Task: estimate the r²SCAN+rVV10 result for a substrate-free ZrO2 film with a thickness of 12 cation layers, cut parallel to the (010) plane of the polar Pca21 crystal (without surface passivation, polar axis along [001]) (remark: not checked against measurements).
Answer: average bond length of 2-fold coordinated surface O 1.99 Å, average Bader charge of 2-fold coordinated surface O -1.23 e, average bond length of 4-fold coordinated surface O 2.23 Å and average Bader charge of 4-fold coordinated surface O -1.38 e

Task: estimate the r²SCAN+rVV10 result for an m-Hf0.5Zr0.5O2 (011) slab in vacuum (P21/c, 7 cation layers) (alternately stacked hafnium and zirconium planes, uncoated) (remark: not checked against measurements).
Answer: mean M–(μ_2-O) bond distance on the face with the higher vacuum energy level 2.00 Å, avg. O Bader charge (bound to 2 cations, higher-E_vac face) -1.25 e, mean M–(μ_3-O) bond distance on the face with the higher vacuum energy level 2.19 Å and avg. O Bader charge (bound to 3 cations, higher-E_vac face) -1.33 e

Q: What does r²SCAN+rVV10 give for a freestanding (110)-oriented film of SnO2 in the α-PbO2 structure (Pbcn, 6 cation layers thick) (4.7 x 5.7 x 5.2 Å reference cell for hkl, uncovered surfaces) (remark: not checked against measurements)?
A: The average bond length of 2-fold coordinated surface O is 2.00 Å, the average Bader charge of 2-fold coordinated surface O is -1.19 e, the average bond length of 3-fold coordinated surface O is 2.06 Å and the average Bader charge of 3-fold coordinated surface O is -1.27 e.

Task: estimate the r²SCAN+rVV10 result for a free-standing (110) film of 2 cation layers cut from α-PbO2-type (Pbcn) TiO2 (indexed on a 4.5 × 5.5 × 4.9 Å cell, bare) (remark: not checked against measurements).
Answer: average bond length of 2-fold coordinated surface O 1.82 Å, average Bader charge of 2-fold coordinated surface O -1.03 e, average bond length of 3-fold coordinated surface O 1.95 Å and average Bader charge of 3-fold coordinated surface O -1.21 e

Task: estimate the r²SCAN+rVV10 result for an m-HfO2 (010) slab in vacuum (P21/c, 6 cation layers) (surface cell: 2 × 1, adsorbates: none) (remark: not checked against measurements).
Answer: average bond length of 2-fold coordinated surface O 1.98 Å, average Bader charge of 2-fold coordinated surface O -1.24 e, average bond length of 4-fold coordinated surface O 2.22 Å and average Bader charge of 4-fold coordinated surface O -1.37 e